tetragonal Na$_{3}$CrO$_{4}$ (#121), (100)-oriented surface, 10.0 Å thick layer by r2SCAN+rVV10 => work function φ 3.26 eV
tetragonal ScPd$_{7}$Ga$_{2}$ (#139), (100)-oriented surface, 8.0 Å thick layer by DFT-PBEsol => work function φ 4.55 eV
Sc6In2O (Fm-3m), (111) surface, 10.3 Å film by DFT-HSE06 => work function φ 3.89 eV
monoclinic Mg$_{2}$GaAl$_{2}$ (#10), (001)-oriented surface, 13.8 Å thick layer by rMS-RPBEl => work function φ 4.03 eV
FePtNi, (100)-cut slab, thickness: approx. 8 Å, indexing: ordered cell, substitution: Mn for outermost Fe by DFT-r2SCAN => work function φ 4.87 eV
Np2Ni2In (P4/mbm), (100) surface, 10.5 Å film by DFT-PBEsol (remark: not the ground state) => work function φ 3.22 eV
tetragonal AgCu (#129), (100)-oriented surface, 7.1 Å thick layer by r2SCAN+SOC => work function φ 4.13 eV
monoclinic TaMo$_{10}$ (#12), (110)-oriented surface, 4.1 Å thick layer by DFT-PBEsol => work function φ 4.17 eV